First-principles data

When Be2Mg2STe3 in Pmm2 is calculated with BLYP+D4, the wavenumber of the lowest-lying optical phonon at the Brillouin zone centre (negative if imaginary) is 40.97 cm-1, the one-third of the trace of the high-frequency dielectric tensor is 5.924 and the mean long-wavelength refractive index is 2.434.

We ran r2SCAN meta-GGA on Cs3AgMoWO8 in P3m1 (on the lattice of Cs3NaMoWO8) and found that its wavenumber of the lowest-lying optical phonon at the Brillouin zone centre (negative if imaginary) is 32.13 cm-1.

When L12 Rh₃Nb is calculated with PET-OMat-S (machine-learned potential), the wavenumber of the lowest-lying optical phonon at the Brillouin zone centre (negative if imaginary) is 145.3 cm-1.

We ran r²SCAN+D3(BJ) on AuAsCO in P2₁/m, monoclinic and found that its wavenumber of the lowest-lying optical phonon at the Brillouin zone centre (negative if imaginary) is 37.82 cm-1, its one-third of the trace of the high-frequency dielectric tensor is 5.531 and its mean long-wavelength refractive index is 2.352.